Computed values

formula; symmetry; case; method; remark; magnetic moment [μB per atom]
HfTi2SrO6; P-6m2; same cell size and shape as SrAl2HfO6; rMS-RPBEl; -; 0.19
GaCo6Fe5; Immm; -; r2SCAN meta-GGA; -; 2.07
MnPt4CoNi3; Imm2; +3% biaxial strain in the (001) plane; DFT (PBEsol); -; 0.90
GaAlNi12Fe2; I4/mmm; -; DFT (PBEsol); -; 0.69
LaRh2O6; P-31m; +2.4% biaxial strain in the (10-10) plane; HSE06 hybrid DFT; -; 0.33
NiNa2S2; Ibam; -; HISS; "not the ground state; doubtful: it relaxed to a cell whose proportions differ from the given one's by over 8%"; 0.40
Ni3Pt5Co2; C2/m; +1.6% equibiaxial strain in (001), other strain components zero; r2SCAN-L; -; 0.81
AlPtCoMn; F-43m; -; DFT (PBEsol); -; 1.25
Pd3V; P63/mmc; +1.5% isotropic strain within the (0001) plane; MVS; -; 0.37
Al3MnNi2Y3; P-62m; magnetic moments in a 120° spiral; WC; -; 0.00
La3Mn2N3P2; I4/mmm; -; vdW-DF2; -; 0.34
Mn2Rb3CsSb4; Amm2; -; DFT-LDA; -; 0.71
Hg5CrNi2O8; P4/mmm; -; HSEsol; -; 0.41
chromia; Immm; ferromagnetic alignment; WC; -; 1.20
O; P41212; at 6 GPa; PBEsol+D3; -; 0.97
Cr2KF7; Cmmm; -; HSE06 hybrid DFT; not the ground state; 0.60